DFT results

When intermetallic Pd$_{9}$AgBi$_{2}$ [P4/mmm] is calculated with PET-MAD-S 1.6 (machine-learned potential), the elastic constant C44 is 54.41 GPa, the Poisson's ratio (Hill average) is 0.356, the longitudinal speed of sound in a polycrystal is 3.973 km/s, the transverse speed of sound in a polycrystal is 1.876 km/s and the elastic Debye temperature is 245.9 K.
When Cs2TeBr6 [Fm-3m] (on the lattice of Cs2TeI6) is calculated with HSE, the theoretical band gap is 3.14 eV.
We ran HSE on Sc$_{6}$TeO$_{12}$ [R$\bar{3}$] and found that its volume is 11.4 Å³/atom.
When intermetallic RuFeCoGa [P4$_{2}$/mmc] is calculated with r²SCAN, the density of states within about 0.4 eV of the Fermi level is 0.587 states/eV per atom, the spin polarisation near the Fermi level is -24.20 %, the largest spin moment on one atom is 3.040 μB and the energy relative to the F-43m order is -6.486 meV/atom.